{"compound": "In2Ga6Se7S", "space_group": "P3m1", "system": "Cl substituting for Se (site 3 of 7), 1 in 21", "method": "PBEsol+D3(BJ)", "remark": "doubtful", "total magnetic moment per cell [μ_B]": 0.268, "maximum local spin moment [μ_B]": 0.048}
{"compound": "BiSrBS₄", "space_group": "P1̄", "system": "neutral S_Bi, supercell of 28 atoms", "method": "r2SCAN+rVV10", "total magnetic moment per cell [μ_B]": 1, "maximum local spin moment [μ_B]": 0.243}
{"compound": "Y2SiMoO8", "space_group": "C2", "system": "neutral Mo interstitial, 24-atom cell", "method": "TASK", "total magnetic moment per cell [μ_B]": 0.000, "maximum local spin moment [μ_B]": 1.079}
{"compound": "RhKRb₂Cl₆", "space_group": "P3̄m1", "system": "Te_Cl, 1 of 18 replaced", "method": "r2SCAN+rVV10", "total magnetic moment per cell [μ_B]": 1, "maximum local spin moment [μ_B]": 0.422}
{"compound": "Ga3AlP3As", "space_group": "Pmm2", "system": "neutral Ga vacancy (site 2 of 3), 32-atom cell", "method": "DFT-PBEsol", "remark": "doubtful", "total magnetic moment per cell [μ_B]": 0.283, "maximum local spin moment [μ_B]": 0.055}
{"compound": "Fe₃MgC", "space_group": "R3̄m", "system": "P_C, 1 of 7 replaced", "method": "DFT-HSE06", "total magnetic moment per cell [μ_B]": 54.28, "maximum local spin moment [μ_B]": 2.734}
{"compound": "SeO2", "space_group": "P212121", "system": "Sb substituting for Se, 1 in 8", "method": "r2SCAN+D3(BJ)", "total magnetic moment per cell [μ_B]": 1, "maximum local spin moment [μ_B]": 0.153}
{"compound": "KCrS2", "space_group": "R3m", "system": "neutral O interstitial, 28-atom cell", "method": "r2SCAN+rVV10", "total magnetic moment per cell [μ_B]": 21, "maximum local spin moment [μ_B]": 2.951}
{"compound": "Zr₂FeAgF₁₁", "space_group": "C2/m", "system": "Lu_Zr, 1 of 4 replaced", "method": "DFT-r2SCAN", "total magnetic moment per cell [μ_B]": 9, "maximum local spin moment [μ_B]": 3.956}
{"compound": "AlAgS₂", "space_group": "P3m1", "system": "Ti_Ag, 1 of 9 replaced", "method": "DFT (LDA)", "total magnetic moment per cell [μ_B]": 2.926, "maximum local spin moment [μ_B]": 1.939}
{"compound": "AlGa₅P₃Sb₃", "space_group": "Pmm2", "system": "neutral V_P (site 2 of 3), supercell of 24 atoms", "method": "DFT-HSE06", "remark": "doubtful", "total magnetic moment per cell [μ_B]": 0.000, "maximum local spin moment [μ_B]": 0.000}
{"compound": "Cs2NiP2S6", "space_group": "P21/c", "system": "Ba substituting for Cs, 1 in 8", "method": "DFT-r2SCAN", "total magnetic moment per cell [μ_B]": 7, "maximum local spin moment [μ_B]": 1.413}
{"compound": "NbLaCa₂O₆", "space_group": "Pc", "system": "Mo_Nb, 1 of 4 replaced", "method": "DFT-r2SCAN", "total magnetic moment per cell [μ_B]": 1}
{"compound": "CuMg₂Ca₂P₃", "space_group": "P6₃/mmc", "system": "neutral V_Ca, supercell of 48 atoms", "method": "DFT-PBEsol", "remark": "doubtful", "total magnetic moment per cell [μ_B]": 0.183, "maximum local spin moment [μ_B]": 0.018}
{"compound": "wolframite-type TaGaO₄", "system": "Re_Ta, 1 of 4 replaced", "method": "DFT-r2SCAN", "total magnetic moment per cell [μ_B]": 2, "maximum local spin moment [μ_B]": 1.030}
{"compound": "GaIn₇Se₄S₄", "space_group": "P1", "system": "neutral V_In (site 2 of 7), supercell of 32 atoms", "method": "r2SCAN+D3(BJ)", "remark": "doubtful: the moment doesn't fit the electron count, so bands are partly filled on this k-mesh", "total magnetic moment per cell [μ_B]": 0.777, "maximum local spin moment [μ_B]": 0.133}